Calculated properties

- Li2VTeO6 [Pnn2]: r2SCAN V/N 10.2 Å^3/atom
- Ba4AgZr3O12 [Im-3m]: r2SCAN real dielectric function ε_1(633 nm) 1.6, imaginary dielectric function ε_2(633 nm) 2.5
- HfRhIrCu [Pmmm]: r2SCAN imaginary part of the dielectric constant due to interband transitions at 3 eV 25, imaginary part of the dielectric constant due to interband transitions at 5 eV 12
- Ba5Ga6O14 [Cmc2_1]: r2SCAN heat of formation -2.50 eV/atom
- C12H19BiN2O4S [Pc]: r2SCAN shifted to the HSE06 gap + SOC direct absorption edge (α = 1 μm⁻¹) 4.82 eV, theoretical E_onset − E_g 0.06 eV, direct absorption edge (α = 10 μm⁻¹) 4.85 eV, direct optical absorption coefficient α at λ = 589 nm 0.00 per μm, η_max of an ideal 0.5 μm thick solar cell (direct transitions only) 0.0 %
- Mg2MoPt9 [P4/mmm]: r2SCAN local magnetic moment on Mo 0.34 μ_B
- ZnIn2SnSb4 [I-42m]: r2SCAN+rVV10 Pugh's ratio B/G 1.95, v_l 3.76 km/s, v_t 2.07 km/s, Debye sound velocity v_D 2.31 km/s, Debye temperature θ_D 215 K, κ_ph,min 0.43 W/m·K
- Ca2Pd2Ga3 [C2/m]: r2SCAN density of states at the Fermi level 0.35 per eV per atom